DFT results

r2SCAN run on K₃NaCu₂As₂ (space group Pm, monoclinic), substitutional Mg on the Na site, 1/4 substitution (remark: doubtful) finished: substitutional energy = 1.02 eV
LDA run on beta-germanium nitride, substitutional Mn on the Ge site, 1/18 substitution (remark: doubtful: it includes the strain energy of another functional's geometry) finished: substitutional energy = 1.61 eV